We ran r2SCAN on tantalum substituting for niobium in trigonal C6Hf5Nb in P-3m1 (on 1 of 4 sublattice sites) and found that its length of lattice vector a is 3.260 Å, its lattice constant c is 15.98 Å, its average nearest-neighbor distance at the 6-coordinate dopant site is 2.258 Å and its lattice volume change on a per-atom basis is -0.064 %.
When arsenic substituting for silicon in monoclinic AlSi2Y2 in C2/m (on 1 of 14 sublattice sites) is calculated with r2SCAN, the length of lattice vector a is 7.059 Å, the lattice constant b is 8.712 Å, the lattice constant c is 4.060 Å, the average nearest-neighbor distance at the 3-coordinate dopant site is 2.660 Å and the lattice volume change on a per-atom basis is 0.302 %.
We ran PBEsol on antimony substituting for germanium (site 5 of 6) in trigonal ordered Si0.5Ge0.5 in P3m1 (on 1 of 18 sublattice sites) and found that its length of lattice vector a is 3.950 Å, its lattice constant c is 19.30 Å, its average nearest-neighbor distance at the 4-coordinate dopant site is 2.598 Å and its lattice volume change on a per-atom basis is 1.337 %.
As measured, unstrained AsCuSiZr (AsCuSiZr type, P4/nmm) has a = 3.674, c = 9.571 Å. We ran PBEsol on tetragonal AsCuSiZr in P4/nmm (+2% biaxial strain in the (001) plane, indexed on the ordered cell) and found that its length of lattice vector a is 3.712 Å and its lattice constant c is 9.334 Å.
We ran r2SCAN on boron substituting for nitrogen (site 3 of 3) in trigonal N6Ti5Zr in P-3m1 (16.7% B-doped) and found that its length of lattice vector a is 3.069 Å, its lattice constant c is 15.13 Å, its average nearest-neighbor distance at the 6-coordinate dopant site is 2.265 Å and its lattice volume change on a per-atom basis is 3.406 %.
We ran PBEsol on SnSi2Ge3 in I-4m2 and found that its length of lattice vector a is 4.050 Å, its lattice constant c is 17.25 Å, its D_calc is 4.611 g/cc, its avg. NN distance rNN is 2.456 Å and its closest contact distance among atoms other than hydrogen is 2.427 Å.
We ran LDA on orthorhombic ordered In0.5Ga0.5As0.75Sb0.25 in Amm2 and found that its length of lattice vector a is 4.176 Å, its lattice constant b is 8.403 Å, its lattice constant c is 11.93 Å, its D_calc is 5.675 g/cc, its avg. NN distance rNN is 2.521 Å and its mean interatomic distance between gallium and its 4 nearest neighbouring atoms is 2.507 Å.
We ran PBE on TaNb3 in Fm-3m and found that its length of lattice vector a is 6.621 Å, its D_calc is 10.52 g/cc, its avg. NN distance rNN is 2.867 Å and its min. internuclear distance is 2.867 Å.